When calcium substituting for lanthanum in rhombohedral LaAlO₃ (lowest formation energy configuration for each q) is calculated with HSE06 hybrid DFT (remark: rough, as the host's stress is far from linear; the supercell may bias an open shell's anisotropy; not checked against measurements), the lowest principal value of the elastic dipole (positive if it expands the crystal) (charge +1, Fermi level at the valence band top) is -13.3 eV, the middle principal value of the elastic dipole (positive if it expands the crystal) (charge +1, Fermi level at the valence band top) is 1.9 eV and the highest principal value of the elastic dipole (positive if it expands the crystal) (charge +1, Fermi level at the valence band top) is 6.8 eV.
When Be on C's site next to a vacancy of C in C (Fd-3m) (in its lowest form at each charge) is calculated with r2SCAN meta-GGA, the lowest principal value of the elastic dipole (positive if it expands the crystal) (charge -1, Fermi level at the valence band top) is -16.2 eV, the middle principal value of the elastic dipole (positive if it expands the crystal) (charge -1, Fermi level at the valence band top) is 6.7 eV and the highest principal value of the elastic dipole (positive if it expands the crystal) (charge -1, Fermi level at the valence band top) is 16.5 eV.
When aluminum substituting for scandium next to a scandium vacancy in cubic Sc₂O₃ (lowest formation energy configuration for each q) is calculated with r2SCAN meta-GGA (remark: the pair may not be bound; not checked against measurements), the lowest principal value of the elastic dipole (positive if it expands the crystal) (charge -3, Fermi level at the valence band top) is -1.7 eV, the middle principal value of the elastic dipole (positive if it expands the crystal) (charge -3, Fermi level at the valence band top) is 0.5 eV and the highest principal value of the elastic dipole (positive if it expands the crystal) (charge -3, Fermi level at the valence band top) is 7.3 eV.
When copper substituting for gallium next to tin substituting for gallium in zinc-blende GaAs (lowest formation energy configuration for each q) is calculated with DD-r2SCAN, the lowest principal value of the elastic dipole (positive if it expands the crystal) (charge 0) is -1.2 eV, the middle principal value of the elastic dipole (positive if it expands the crystal) (charge 0) is 4.6 eV and the highest principal value of the elastic dipole (positive if it expands the crystal) (charge 0) is 5.0 eV.
When Ca on Y's site next to Zr on Y's site in cubic Y2O3 (Ia-3) (in its lowest form at each charge) is calculated with DD-r2SCAN (remark: the supercell may bias an open shell's anisotropy; not checked against measurements), the lowest principal value of the elastic dipole (positive if it expands the crystal) (charge +1, Fermi level at the valence band top) is -6.2 eV, the middle principal value of the elastic dipole (positive if it expands the crystal) (charge +1, Fermi level at the valence band top) is -3.3 eV and the highest principal value of the elastic dipole (positive if it expands the crystal) (charge +1, Fermi level at the valence band top) is -2.0 eV.
When manganese substituting for gallium next to the lithium interstitial in wurtzite GaN (P6₃mc) (lowest formation energy configuration for each q) is calculated with r2SCAN meta-GGA (remark: not checked against measurements), the lowest principal value of the elastic dipole (positive if it expands the crystal) (charge 0) is 9.0 eV, the middle principal value of the elastic dipole (positive if it expands the crystal) (charge 0) is 9.7 eV and the highest principal value of the elastic dipole (positive if it expands the crystal) (charge 0) is 11.0 eV.
When interstitial Co in 3C-SiC (F-43m) (in the lowest form on its migration path) is calculated with r2SCAN meta-GGA (remark: not checked against measurements), the lowest principal value of the elastic dipole (positive if it expands the crystal) (charge +1, Fermi level at the valence band top) is 13.6 eV, the middle principal value of the elastic dipole (positive if it expands the crystal) (charge +1, Fermi level at the valence band top) is 13.6 eV and the highest principal value of the elastic dipole (positive if it expands the crystal) (charge +1, Fermi level at the valence band top) is 13.9 eV.
We ran HSE06 hybrid DFT on Hf on Al's site next to Zn on Al's site in alpha-Al2O3 (R-3c) (in its lowest form at each charge) (remark: not checked against measurements) and found that its lowest principal value of the elastic dipole (positive if it expands the crystal) (charge 0) is 21.3 eV, its middle principal value of the elastic dipole (positive if it expands the crystal) (charge 0) is 27.3 eV and its highest principal value of the elastic dipole (positive if it expands the crystal) (charge 0) is 27.3 eV.
When the aluminum interstitial in Si₂N₂O (Cmc2₁) (in the most stable geometry along its diffusion pathway) is calculated with GGA-PBEsol (remark: not checked against measurements), the lowest principal value of the elastic dipole (positive if it expands the crystal) (charge +3, Fermi level at the valence band top) is -24.0 eV, the middle principal value of the elastic dipole (positive if it expands the crystal) (charge +3, Fermi level at the valence band top) is -22.2 eV and the highest principal value of the elastic dipole (positive if it expands the crystal) (charge +3, Fermi level at the valence band top) is -18.9 eV.
When a vacancy of Sb next to interstitial H in zinc-blende GaSb (F-43m) (in its lowest form at each charge) is calculated with HSE06 hybrid DFT (remark: not checked against measurements), the lowest principal value of the elastic dipole (positive if it expands the crystal) (charge +2, Fermi level at the valence band top) is 5.8 eV, the middle principal value of the elastic dipole (positive if it expands the crystal) (charge +2, Fermi level at the valence band top) is 6.7 eV and the highest principal value of the elastic dipole (positive if it expands the crystal) (charge +2, Fermi level at the valence band top) is 6.7 eV.
We ran HSEsol on an oxygen–silicon divacancy in α-quartz SiO₂ (lowest formation energy configuration for each q) (remark: the supercell may bias an open shell's anisotropy; depends on the cell's size; not checked against measurements) and found that its lowest principal value of the elastic dipole (positive if it expands the crystal) (charge -1, Fermi level at the valence band top) is -26.6 eV, its middle principal value of the elastic dipole (positive if it expands the crystal) (charge -1, Fermi level at the valence band top) is 1.3 eV and its highest principal value of the elastic dipole (positive if it expands the crystal) (charge -1, Fermi level at the valence band top) is 10.9 eV.
We ran r2SCAN meta-GGA on carbon substituting for oxygen next to tantalum substituting for hafnium in monoclinic HfO₂ (P2₁/c) (lowest formation energy configuration for each q) (remark: not checked against measurements) and found that its lowest principal value of the elastic dipole (positive if it expands the crystal) (charge -1, Fermi level at the valence band top) is -0.8 eV, its middle principal value of the elastic dipole (positive if it expands the crystal) (charge -1, Fermi level at the valence band top) is 2.6 eV and its highest principal value of the elastic dipole (positive if it expands the crystal) (charge -1, Fermi level at the valence band top) is 6.1 eV.
We ran DD-r2SCAN on C on N's site next to Si on N's site in beta-Si3N4 (P63/m) (in its lowest form at each charge) (remark: not checked against measurements) and found that its lowest principal value of the elastic dipole (positive if it expands the crystal) (charge 0) is 8.6 eV, its middle principal value of the elastic dipole (positive if it expands the crystal) (charge 0) is 40.5 eV and its highest principal value of the elastic dipole (positive if it expands the crystal) (charge 0) is 40.5 eV.
We ran r2SCAN meta-GGA on substitutional tellurium next to substitutional tellurium in diamond cubic Si (Fd3̄m) (lowest formation energy configuration for each q) and found that its lowest principal value of the elastic dipole (positive if it expands the crystal) (charge 0) is 13.8 eV, its middle principal value of the elastic dipole (positive if it expands the crystal) (charge 0) is 13.8 eV and its highest principal value of the elastic dipole (positive if it expands the crystal) (charge 0) is 14.1 eV.
We ran DD-r2SCAN on a phosphorus antisite on the indium site next to selenium substituting for phosphorus in zinc-blende InP (lowest formation energy configuration for each q) (remark: the pair may not be bound) and found that its lowest principal value of the elastic dipole (positive if it expands the crystal) (charge +2, Fermi level at the valence band top) is -3.7 eV, its middle principal value of the elastic dipole (positive if it expands the crystal) (charge +2, Fermi level at the valence band top) is -3.7 eV and its highest principal value of the elastic dipole (positive if it expands the crystal) (charge +2, Fermi level at the valence band top) is 7.7 eV.
We ran DD-r2SCAN on calcium substituting for aluminum next to magnesium substituting for aluminum in wurtzite AlN (P6₃mc) (lowest formation energy configuration for each q) (remark: not checked against measurements) and found that its lowest principal value of the elastic dipole (positive if it expands the crystal) (charge -1, Fermi level at the valence band top) is 11.4 eV, its middle principal value of the elastic dipole (positive if it expands the crystal) (charge -1, Fermi level at the valence band top) is 30.0 eV and its highest principal value of the elastic dipole (positive if it expands the crystal) (charge -1, Fermi level at the valence band top) is 30.2 eV.